Ta3NbN4 (space group Pm) was studied in DFT (PBEsol), where its D(E) averaged from about 0.4 eV below to about 0.4 eV above E_F equals 0.317 states/eV per atom.